Calculated properties

formula, case, functional, zero-point correction to the activation barrier (from the adsorbed state) [eV], zero-point correction to the transition-state energy (relative to the separated reactants) [eV], zero-point correction to the adsorption energy before reaction [eV], zero-point correction to the reaction energy (from the separated reactants to the separated products) [eV]
α-cristobalite SiO2(101) with 4.9 single silanols per nm², "reaction O-Ni(C5H5)* + NH3 → O-Ni(NH2)* + CpH (co-reactant's ligand exchange; following O-H* + NiCp2 → O-Ni(C5H5)* + CpH; the grafted Ni is bonded to one O of the surface), 1.63 nm² cell", r2SCAN+rVV10, -0.15, -0.03, 0.12, 0.00